Simulation summary

| crystal | symmetry | case | functional | ΔV/V0 at a compressive strain of 12% [%] | ΔV/V0 at a compressive strain of 14% [%] | ΔV/V0 at a compressive strain of 16% [%] | ΔV/V0 at a compressive strain of 18% [%] | ΔV/V0 at a compressive strain of 19% [%] | ΔV/V0 at a compressive strain of 20% [%] |
|---|---|---|---|---|---|---|---|---|---|
| trigonal silica | P3121 | α-quartz polymorph, unconfined uniaxial compression parallel to [2-1-10] | r²SCAN | -9.0 | -10.4 | -11.8 | -13.2 | -13.8 | -14.3 |